Computed values

## Ti2Rh3Cu [P-3m1, trigonal]
HISS results
average DOS within approximately ±0.4 eV of the Fermi level: 0.191 states/eV per atom

## SrLaRh2N2 [P-4m2], P substituting for N, 1 in 8
r2SCAN results
average DOS within approximately ±0.4 eV of the Fermi level: 0.385 states/eV per atom

## In4HgTe3 [P2/c, monoclinic], As replacing Te (As_Te) (site 2 of 3), 1 of 12 replaced
vdW-DF2 results
average DOS within approximately ±0.4 eV of the Fermi level: 0.376 states/eV per atom

## Ca4In3 [R-3], neutral Ca vacancy (next to 2 Ca and 6 In), 28-atom cell
r2SCAN+SOC results
average DOS within approximately ±0.4 eV of the Fermi level: 0.510 states/eV per atom